Calculated properties

| crystal | space group | method | E<sub>f</sub> [eV atom⁻¹] |
|---|---|---|---|
| PtSbTe | P2<sub>1</sub>3 | PBEsol | -0.4 |